Simulation summary

We ran r2SCAN on orthorhombic O5Ru2 (Pnma, No. 62) and found that its cell volume per atom is 11 Å3/atom.